{"compound": "CaAlSiN3", "space_group": "P21", "system": "(100) surface, 9.8 Å film", "method": "N12-SX", "remark": "doubtful: it includes the strain energy of another functional's geometry", "surface energy [J/m2]": 1.6}